Simulation summary

Nb₃WFe₂ in P4/mmm, AFM stacking of FM (110) layers by DFT-PBEsol -> volume 15 Å³ per atom
YRu₄Si₆ in I4̄2m by WC -> theoretical band gap 0.0 eV